First-principles data

- WMoRu5Co (Amm2): DFT (r2SCAN) unit-cell edge length a 4.284 Å, cell parameter along the b axis 5.417 Å, unit cell dimension c 9.376 Å
- W2Mo2S3Te5 (P3m1): rVV10 Voigt–Reuss–Hill shear modulus 29.28 GPa, isotropic Young's modulus in the Voigt–Reuss–Hill (VRH) scheme 72.31 GPa, elastic stiffness constant C11 137.6 GPa, elastic stiffness constant C12 32.50 GPa, elastic stiffness constant C13 15.09 GPa
- Ba2Ag3InAl4 (P-4m2, tetragonal), neutral Al vacancy (site 3 of 3), periodic cell with 30 atoms: DFT (r2SCAN) mean outward relaxation of the nearest neighbours around the defect 0.100 Å, maximum atomic displacement in the host lattice 0.638 Å
- dizirconium silicide (100) (I4/mmm, tetragonal), slab thickness = 7.7 Å: SG4 work function Φ 3.42 eV
- Ca2Sn3O8 (C2/m), Ga substituting for Sn (site 1 of 2), 1 in 6: DFT-PBEsol substitution energy E_sub 1.70 eV
- ordered Sn0.5Ge2.5C (Cm, monoclinic), N replacing C (next to 2 Ge and 2 Sn), 1 of 8 replaced: hybrid DFT (HSE06) electronic DOS in a window of about ±0.4 eV centered on the Fermi energy 0.121 states/eV per atom
- Pt5S4Se3Te3 (P1, triclinic): HSE06+D3(BJ) electronic DOS in a window of about ±0.4 eV centered on the Fermi energy 0.156 states/eV per atom
- YSeF (P63/mmc), Bi substituting for Se, 1 in 18: r2SCAN+D3(BJ) calculated widest band gap in the vicinity of the Fermi level 1.141 eV, calculated gap between the highest occupied and lowest unoccupied levels 0.000 eV
- Cu6MoO8 (Pm-3, cubic), neutral interstitial He, periodic cell with 30 atoms: r2SCAN+D3(BJ)-ATM electronic DOS in a window of about ±0.4 eV centered on the Fermi energy 0.386 states/eV per atom, spin polarization ratio near the Fermi energy 8.67 %, total magnetization of the cell 10.51 μB, highest spin magnetic moment among all atomic sites 1.393 μB
- CaB2NbO6 (R-3, rhombohedral), neutral Ca vacancy, periodic cell with 40 atoms: PBEsol+DMFT largest persistent d-electron local moment in the paramagnet 0.090 μB, max. instantaneous d moment 1.296 μB
- SrPdNiZn (11-20) (R3m, rhombohedral), slab thickness = 4.3 Å: N12 (remark: doubtful: it includes the strain energy of another functional's geometry) specific surface energy 1.02 J/m^2
- Li2Mg2BiAs (P-4m2): DFT-PBEsol Voigt–Reuss–Hill shear modulus 28.83 GPa, isotropic Young's modulus in the Voigt–Reuss–Hill (VRH) scheme 69.93 GPa, elastic stiffness constant C11 81.09 GPa, elastic stiffness constant C12 16.49 GPa